Calculated properties

## FeSnAl (I4mm, no. 107)
LDA results
heat of formation: -0.05 eV atom⁻¹

## CdPbCu4O6 (Pmm2, no. 25), in the CaCdCu4O6 lattice
rMS-RPBEl results
calculated E_g: 0.00 eV

## Sr2Pt3LiSb4 (P-4m2, no. 115)
HSEsol results
atomic volume: 22.8 Å³ per atom

## Bi2Os2O7 (Fd-3m)
mBEEF results
calculated E_g: 0.00 eV